[DD-r2SCANH with spin-orbit coupling] ZnGa2GeN4 (Pmn21, #31): energy by which the lowest direct gap exceeds the band gap with the DD-r2SCANH functional = 0.00 eV
[r2SCAN, with independent particles] Bi3Se2S2 (C2/m, #12): 193 nm k value of the film = 1.85, n_film(193 nm) = 0.90, thickness for OD 3 at 193 nm = 62 nm
[perturbation theory (r2SCAN)] Ag2MgSiSe4 (I-4, #82), temperature: 600, bands: hse06, carriers: electrons, doping: 19: ε∞ (AMSET input) = 6.2
[r2SCAN+rVV10] TaW3 (Immm), (110) surface: work function φ = 4.50 eV
[r2SCAN+U] CuAs2O6 (C2/m, #12): crystal density = 5.76 g/cm³, E_hull (compound itself excluded from the hull) = -16 meV atom⁻¹
[HSE06] CALGO (Aem2, #39): calculated minimum direct band gap = 5.09 eV, bandgap calculated with spin–orbit coupling (SOC) = 5.08 eV [measured: CaGdAlO4 (I4/mmm): band gap = 4.5 eV (single crystal)]
[r2SCAN] ordered Mg0.2Zn0.8O (Cmc21, #36): high-frequency dielectric constant = 3.89, min ω_opt(Γ) = 101 cm⁻¹, highest Γ-point phonon frequency including LO–TO splitting = 634 cm⁻¹, average frequency of the IR-active modes = 396 cm⁻¹
[r2SCAN+rVV10] ordered Mg0.2Cd0.8Te (I-4, #82): ΔEf = -0.62 eV per atom